First-principles data

an aluminum adatom on the (331) face of fcc aluminum (bulk-terminated surface) was studied in r2SCAN (remark: this method missed its lab check), where its diffusion barrier E_m along [-110] equals 0.46 eV, its total diffusion barrier along [-110] (formation energy plus migration barrier) equals 0.75 eV, its migration barrier across [-110] equals 0.78 eV and its diffusion activation energy (formation + migration) across [-110] equals 1.08 eV. The removal of one surface atom as ZnBr2(g) on HBr/a-InGaZnO4 (coverage 1.7 nm⁻², clean starting surface) (surface unit cell of 1.16 nm²) was studied in HSE06//r2SCAN+rVV10 (remark: not checked against measurements; a rebuilt layer, which a real surface needn't reach; an upper bound; one patch of a glass that a learned potential made), where its lowest removal energy found among the sites, with any ligands supplied by the surface equals 2.75 eV. The etch step (*Ge)(*GeH)(*Si)SiH + H2O(g) → (*Ge)(*GeH)SiH(OH) + *SiH (H2O breaking the Si-Si back bond) on Si0.5Ge0.5(100)-(2×1), with one H on each dimer atom (at the Si that starts bonded to H at 1.49, Si at 2.36, Ge at 2.40 and Ge at 2.45 Å, whose 2.36 Å bond breaks, 1.22 nm² cell) was studied in r2SCAN+rVV10 (remark: one random arrangement of the alloy), where its change in zero-point energy from the adsorbed reactant to the transition state equals -0.05 eV, its zero-point energy correction to the TS energy with respect to the isolated reactants equals 0.00 eV, its ZPE correction to E_ads (before reaction) equals 0.05 eV and its ZPE(product) − ZPE(separated reactants) equals 0.01 eV. As on the C site in 3C-carborundum (+1 charge state, 1 × 10²⁰ defects per cm³, excluding phonon scattering by free carriers) was studied in PBEsol (partly with r2SCAN force constants) + T-matrix and Boltzmann transport (remark: the same calculation in r2SCAN missed its lab check on dopants that give free carriers; the defect's scattering is probably a little low; may not be converged in the phonon mesh), where its lattice thermal conductivity at 300 K with a boundary scattering length of 20 nm equals 28.9 W/mK, its lattice thermal conductivity at 300 K with a boundary scattering length of 100 nm equals 62.1 W/mK and its lattice thermal conductivity at 300 K with a boundary scattering length of 1000 nm equals 102 W/mK. An ordered monolayer of the phosphonic acid C11H26NO3P (R-PO(OH)2 → RPO3H* + H*, R = 11-aminoundecyl, H* on a surface anion) on bare Cu2O(111) (4.84 molecules per nm², 3 per cell) was studied in rev-vdW-DF2 (remark: this kind of calculation missed its lab check; such tilts were far too large; a non-stoichiometric surface may be more stable; not every molecule is bonded to the surface; protons moved, so the layer isn't quite the equation's product; includes a rearrangement of the surface), where its average inclination of the tails to the substrate normal equals 33.3 degrees. Ta/N co-substituted polar orthorhombic Hf0.5Zr0.5O2, Ta at 6.25% of the cation sublattice and N at 3.12% of the anion sublattice (zero stress, single Hf15Zr15Ta2O62N2 SQS, single domain, axis 1 ∥ long axis, axis 3 ∥ P (fluorite reference)) was studied in PBEsol (remark: not checked against measurements), where its C11 equals 380 GPa, its C22 equals 393 GPa, its C33 equals 386 GPa, its C23 equals 132 GPa, its C13 equals 116 GPa and its C12 equals 148 GPa. Within r2SCAN+rVV10, molybdenum (110) surface, bare before adsorption, with 1.2 × 10¹⁴ S atoms/cm² adsorbed (surface unit cell of 0.84 nm²) (remark: this method missed its lab check on level shifts) is found to have an electron work function of 4.75 eV and a ΔWF vs. unmodified surface of 0.09 eV. The etch step (*N)2(*NH)Si(SH) + H2O(g) → (*N)2(*NH)Si(OH) + H2S(g) (H2O replacing SH) on (0001)-oriented β-Si3N4 covered by NH2 and NH species at respective areal densities of 6.0 and 6.0 per nm² (1.50 nm² supercell) was studied in transition-state theory on RPBE//r2SCAN+rVV10 (remark: r2SCAN+rVV10 missed its lab check on barriers; a higher saddle may lie on the way), where its log10 of the reaction rate per free site in s⁻¹ from the gas phase at 1 Torr and 25 °C equals -31.6, its log10 of the reaction rate per free site in s⁻¹ from the gas phase at 1 Torr and 250 °C equals -17.3 and its log10 of the reaction rate per free site in s⁻¹ from the gas phase at 1 Torr and 600 °C equals -9.6. Within r2SCAN, crystalline InGaZnO4 (R3m) at a substitutional Lu doping level of 1.4×10²¹/cm³ (In-site fraction 11.1%) (Ga and Zn ordered into separate layers, periodic impurities in the neutral charge state, lattice vectors from r2SCAN before doping, SOC off) (remark: the same calculation in HSE06 missed its lab check) is found to have a computed doped-minus-undoped band gap difference using the host-like band edges of 0.128 eV. the reaction Ru(acac)* + H* → Ru* + Hacac* on Ru(10-15) (Hacac: acetylacetone (enol), acac: acetylacetonate) was studied in r2SCAN+rVV10//rev-vdW-DF2 (remark: this method puts whole depositions too far uphill), where its ΔE of reaction with adsorbates at infinite separation equals 0.60 eV. Within PBEsol, the Ruddlesden-Popper phase Sr5Ti4O13 ((001) film at +3% biaxial strain, space group Cmc21) (remark: not checked against measurements) is found to have a lowest Γ-point optical phonon frequency (44-atom cell, no LO-TO splitting) of 58 cm⁻¹ and a highest optic-mode wavenumber at the Brillouin-zone centre (cell of 44 atoms, LO–TO splitting omitted) of 796 cm⁻¹. the Ga–As oxidation reaction between HO2⁻ and the Ga(OH)2(H2O)–AsH2 molecular cluster model of GaAs in aqueous solution (1 M etchant, +3 explicit H2O, multi-step oxidation) was studied in ωB97M-V/SMD//B3LYP-D4 (remark: this method missed its lab check; leaves out a competing branch in which the oxidant splits; B3LYP-D4 and ωB97M-V disagree, so the saddle may be misplaced; probably too high, as this functional overestimates saddles with a long O-O bond; the metal has fewer neighbors than in many solids, so may react far more easily than its film; the metal may hold too few waters; ωB97M-V's barriers on metals are below measured ones), where its ΔG‡ component at 25 °C from the electronic energy in vacuum equals 135.0 kJ mol⁻¹, its ΔΔG‡_solv (continuum model, 25 °C) equals -19.3 kJ mol⁻¹, its ZPE correction to the activation free energy at 25 °C equals -11.1 kJ mol⁻¹, its thermal enthalpy part of the Gibbs energy barrier at 25 °C equals 2.8 kJ mol⁻¹ and its ΔG‡ − ΔH‡ at 25 °C (entropic term, −TΔS‡) equals -5.8 kJ mol⁻¹. Within PBE0-D3(BJ)//ωB97X-D3(BJ), the fragmentation of gaseous SiF(OH)3 into SiF(OH)2 and OH⁻ upon electron capture (remark: not checked against measurements) is found to have a thermochemical threshold at 0 K of 4.06 eV. Within optB88-vdW//r2SCAN+rVV10, the reaction C2H3O2* + NH3 → AcOH + NH2* at a full inhibitor layer of acetic acid (bound by AcOH → C2H3O2* + ½ H2; 6.7 per nm²) on bare Cu(111) (1.48 nm² cell) (remark: r2SCAN+rVV10 missed its lab check on layers' densities and losses; includes a rearrangement of the surface; other bonds change too) is found to have an E_a from the adsorbed state of 0.75 eV. an isolated pair of neutral P and Te atoms (lowest electronic state found, spin-unrestricted) was studied in scalar-relativistic Hartree-Fock (remark: unlike r2SCAN's), where its N↑ − N↓ at 0.4 Å separation equals 3. Within rev-vdW-DF2 on r2SCAN+rVV10 geometries, one Kr atom in glassy AlN (remark: not checked against measurements; a learned potential made the glass) is found to have a ΔE_sol (free gas → lowest-energy site, negative if exothermic, median over 5 cells) of 3.96 eV. Within LDA, Sc/F co-substituted polar orthorhombic ZrO2, Sc at 6.25% of the cation sublattice and F at 3.12% of the anion sublattice (zero stress, single Zr30Sc2O62F2 SQS, homogeneous polarization switching via the tetragonal phase) (remark: not checked against measurements) is found to have a polarization reversal barrier of 41.3 meV per formula unit, an E_reversed − E_initial (dopants fixed in place) of 6.6 meV per formula unit and a half of the polarisation reversal 2P_s along the c-axis of 53.4 μC/cm². a two-atom system of uncharged F and Ar in free space (zero of energy at infinitely separated atoms, lowest electronic state obtained) was studied in scalar-relativistic ωB97M-V (remark: not checked against measurements), where its interaction energy at a separation of 1.4 Å equals 6.101 eV, its interaction energy at a separation of 1.5 Å equals 4.098 eV, its interaction energy at a separation of 1.6 Å equals 2.685 eV, its interaction energy at a separation of 1.8 Å equals 1.067 eV, its interaction energy at a separation of 2 Å equals 0.379 eV and its interaction energy at a separation of 2.2 Å equals 0.109 eV. An O atom (neighbours Ga at 1.84 Å (which has 3 O), Zn at 1.90 Å (4 O), Zn at 1.94 Å (4 O); 5.69 Å from the defect) at an O vacancy holding one H (charge 0; as H on metal; the missing O was bonded to 1 Ga and 3 Zn; nearest metals Zn at 1.7 Å, Zn at 2.0 Å, Ga at 2.2 Å, Zn at 2.3 Å and Ga at 3.3 Å) in amorphous ternary oxide containing gallium and zinc in a mole ratio of 1 to 1 was studied in LAK on r2SCAN geometries (remark: not checked against measurements; a learned potential made the glass; this form is never the stable one in HSE06), where its oxygen-17 isotropic hyperfine coupling (HFC) equals -51.9 MHz, its ¹⁷O hyperfine principal value (smallest in magnitude) equals -40.9 MHz, its principal value of A(¹⁷O) with the second-largest magnitude equals -41.2 MHz and its oxygen-17 principal hyperfine parameter A of largest magnitude equals -73.7 MHz. adsorbed C6H6 on Rh(111) with preadsorbed CO at 7.9 per nm² (1.01 nm² surface supercell) was studied in optB88-vdW//rev-vdW-DF2 (remark: the same calculation in rev-vdW-DF2 missed its lab check on clean surfaces), where its E_ad (negative = bound) equals -1.63 eV. Within LAK on r2SCAN geometries, an In atom (with a share of the trapped electrons; neighbours O at 2.14, 2.21 and 2.26 Å; nearest metal Ga at 3.13 Å; 1.3 Å from the defect) at an O vacancy (charge 0; the missing O was bonded to 2 In and 1 Zn; nearest metals In at 1.3 Å, In at 2.2 Å, Zn at 2.8 Å, Ga at 3.2 Å and In at 3.5 Å) in amorphous 3:1:1 indium-gallium-zinc oxide (remark: such values missed their lab check, which had only other elements; a learned potential made the glass; includes a lasting rearrangement of the glass; the sign means little, as η is near 1) is found to have a C_Q (e²qQ/h) of ¹¹⁵In of -309 MHz and a quadrupole asymmetry parameter η of 0.84. The reaction Si-N + HF → Si-F + H-N of one molecule with one Si-N bond in amorphous SiBCN with 8 at.% H (Si28B24N54C8H10 model) (at one 1.83 Å bond picked for a low product, with the attacked Si bonded to 3 N and 1 C, and the leaving N to 1 B and 2 Si at angles of 97° and 127° to the bond) was studied in r2SCAN on r2SCAN+rVV10 geometries (remark: not checked against measurements; the glass is a bond-switching model; this glass's gap and easiest reactions may be those of defects), where its pre-reactive complex energy relative to the separated reactants (free molecule and empty glass) equals -0.21 eV. the gas-phase reaction SiCl(CH3)3 + Si(OCH3)(OSiH3)3 → Si(CH3)3(OSi(OSiH3)3) + CH3Cl (second reactant: a molecular model of a methoxy group; surface modeled: silica) was studied in transition-state theory with Eckart tunneling on PBE0-D3(BJ)//ωB97X-D3(BJ) (remark: not checked against measurements; one step's saddle wasn't found in DFT), where its log10(k_∞/cm³ molecule⁻¹ s⁻¹) at 100 °C equals -49.6, its log10(k_∞/cm³ molecule⁻¹ s⁻¹) at 200 °C equals -42.6, its log10(k_∞/cm³ molecule⁻¹ s⁻¹) at 300 °C equals -37.9 and its log10(k_∞/cm³ molecule⁻¹ s⁻¹) at 400 °C equals -34.6. Within HSE06, La on Hf's site next to interstitial H in monoclinic HfO2 in P21/c (net spin 0 μB at charge 0 and 1 μB at charge -1) (remark: one charge is never the lowest (negative U)) is found to have a configuration coordinate displacement ΔQ for the 0/-1 transition of 2.24 amu^½ Å and a peak atomic displacement for the 0/-1 charge-state pair of 0.17 angstrom.